r2SCAN+U gives the (110) monoclinic Cr₂NiCuO₈ surface (No. 12) (top layer O, then Cr and 3 O) a local magnetic moment of the topmost Ni atoms of 1.63 Bohr magnetons and a local magnetic moment of the topmost Cu atoms of 0.61 Bohr magnetons.

DFT-r2SCAN predicts that the (0001) surface of Mn3CrS6 (R-3) (ending in half a plane of Cr over 3 S) has a local magnetic moment of the topmost Cr atoms of 3.13 Bohr magnetons and a local magnetic moment of the topmost Mn atoms of 3.48 Bohr magnetons.

r2SCAN+U gives the (011) orthorhombic CoSm₂BaO₅ surface (No. 71) (top layer half a plane of Ba, then O) (remark: 4f moments left out) a local magnetic moment of the topmost Co atoms of 2.45 Bohr magnetons.

r2SCAN+U predicts that the (110) tetragonal CrGeSbO₆ surface (No. 102) (top layer 3 O, then Cr₂Ge₂Sb₂O₆) has a local magnetic moment of the topmost Cr atoms of 2.33 Bohr magnetons.